With r2SCAN+rVV10//rev-vdW-DF2, we obtain for the reaction CH2C* → CH2* + C* on Rh(100) (remark: the same calculation in rev-vdW-DF2 missed its lab check; further bonds break past the saddle) an activation barrier from the adsorbed reactant of 1.11 eV.